Computed values

r2SCAN run on Pd2Ru3Ta3 in Pmmm, no. 47, ε_biax = -1.5% in the (100) plane finished: volume per atom = 15.1 A^3/atom
MVS run on Hf3CrSc3N8 in R-3m, no. 166 finished: average DOS within approximately ±0.4 eV of the Fermi level = 0.234 states/eV per atom, spin polarization near EF = 69.85 %, highest spin moment of any atom = 2.551 μB
HSEsol run on MgSnPbSe3 in I4mm, no. 107 finished: calculated smallest valence-to-conduction band gap at the same k-point = 0.678 eV
HSE12s+SOC run on BaLuP2O8 in P-3m1, at 4 GPa finished: average DOS within approximately ±0.4 eV of the Fermi level = 0.582 states/eV per atom
MACE-MPA-0 (machine-learned potential) run on TaScMg2O6 in R3, no. 146 finished: E_f = -3.16 eV atom⁻¹
HSE06 run on PbNb3O6 in P6_322, no. 182 finished: calculated bandgap energy = 0.00 eV
r2SCAN+rVV10 run on Ta2AlC MAX phase in P63/mmc (remark: doubtful: it includes the strain energy of another functional's geometry) finished: E_f = -0.61 eV atom⁻¹
PBEsol+D3(BJ) run on C2H3P in Cmc2_1, no. 36, at p = 4.5 GPa finished: lowest optical-branch frequency at the BZ center (negative for an imaginary mode) = 117.2 cm⁻¹
PBEsol run on ordered Cs0.5K0.5ZnP in P-3m1, no. 164 finished: lowest optical-branch frequency at the BZ center (negative for an imaginary mode) = 51.15 cm⁻¹
EAM (force field) run on PtAg in R-3m, at 7.5 GPa finished: volume per atom = 15.0 A^3/atom
rVV10 run on ReHfSe3Te in P3m1, no. 156 finished: E_f = -0.51 eV atom⁻¹
MACE-MPA-0 (machine-learned potential) run on InMnVF6 in P312 finished: volume per atom = 18.2 A^3/atom